First-principles data

Pb3BrI5 (space group P3m1) was studied in optB88-vdW, where its formation energy from the elements equals -1.11 eV atom⁻¹.

Within PBE, HfTi3Si4 (space group Pmmm) (under biaxial strain of +4.5% in the (010) plane, other dimensions fixed) is found to have an energy relative to the unstrained structure of 58.27 meV per atom and an average in-plane stress (tensile positive) of 11.91 GPa.